When InB7N8 in #8 is calculated with WC (remark: doubtful: it includes the strain energy of another functional's geometry), the formation energy is -1.1 eV/atom.

When InAlAs2 in P3m1 is calculated with GLLB-SC, the computed smallest direct gap is 1.202 eV.

We ran r2SCAN on V2TiHfO8 in #35 and found that its volume is 11 Å³/atom.

We ran PBEsol on MoB2 (molybdenum diboride) in #194 (+1.5% uniaxial strain along [1-100]) and found that its density of states within about 0.4 eV of the Fermi level is 0.279 states/eV per atom, its energy relative to the unstrained cell is 3.203 meV/atom and its uniaxial stress, positive in tension is 7.865 GPa.

We ran LDA on NbTaCN in #8 (-1.2% uniaxial strain along [010]) and found that its density of states within about 0.4 eV of the Fermi level is 0.381 states/eV per atom.

When a freestanding sheet of Pb2SSe is calculated with PBE (remark: doubtful), the ionization potential is 4.2 eV.

When a freestanding sheet of Mo3WSSe7 is calculated with LAK (remark: doubtful), the electron affinity is 4.1 eV.

When LiTaO3 in R-3c is calculated with HSE06@PBE, the computed smallest direct gap is 5.350 eV. In the lab, LiTaO3 (R3c) shows a smallest direct gap of 4.9 eV (298 K).

When a freestanding sheet of In2SeS is calculated with HSE06, the computed band gap is 2.7 eV.

We ran HSE06 on PbGeSiO6 in #3 and found that its computed band gap is 3.0 eV.

We ran revTPSS on beta-strontium disilicide (+1.5% biaxial strain in the (001) plane) and found that its density of states within about 0.2 eV of the Fermi level is 0.283 states/eV per atom.

When GeSiO4 in #65 is calculated with GLLB-SC, the hole mass (harmonic mean over directions) is 1.379 m_e.

When L10 NiFe in P4/mmm (-4.5% biaxial strain in the (001) plane) is calculated with PET-OMat-S (machine-learned potential) (remark: without LO-TO splitting), the highest zone-center phonon is 310 cm-1.

We ran PBE on Sc4ZnCdO8 in #216 and found that its formation energy is -2.9 eV/atom.

We ran rigid-ion Morse (force field) on Ruddlesden–Popper Zr2Ba3O7 and found that its volume is 16 Å³/atom.

We ran PBE on Ni5FeMn4 in #123 and found that its lattice constant a is 2.797 Å, its lattice constant c is 15.69 Å, its density is 7.700 g/cm³ and its mean distance to the nearest neighbour is 2.521 Å.

When Ta2AgLiO6 in #155 (+3% biaxial strain in the (0001) plane) is calculated with PBEsol, the energy relative to the unstrained cell is 13.95 meV/atom and the mean in-plane stress, positive in tension is 6.473 GPa.

When Ba2HfO4 in I4/mmm is calculated with PBEsol, the elastic constant C33 is 207.6 GPa and the elastic constant C44 is 45.92 GPa.

When PdPtSi2 in #26 (-2% biaxial strain in the (001) plane) is calculated with PBE (remark: doubtful: the k-mesh, or the interpolation on it, may be too coarse), the density of states within about 0.2 eV of the Fermi level is 0.255 states/eV per atom.

When monoclinic strontium zinc tungstate (+1.5% uniaxial strain along [010], other dimensions held) is calculated with PET-MAD-S 1.6 (machine-learned potential), the energy relative to the unstrained cell is 1.861 meV/atom and the uniaxial stress, positive in tension is 3.135 GPa.

When Mn2P2O7 in P21/c (+0.8% biaxial strain in the (001) plane) is calculated with RPBE (remark: not the ground state), the hole mass (harmonic mean over directions) is 1.600 m_e and the largest spin moment on one atom is 4.578 μB.

We ran LDA on MoAs in I41md and found that its bulk modulus is 213 GPa.

We ran PBEsol on AgMo in #187 and found that its bulk modulus is 193 GPa.

We ran GW (G0W0 from PBE) on GaY3N4 in #156 (at 16 GPa) and found that its computed smallest direct gap is 1.633 eV.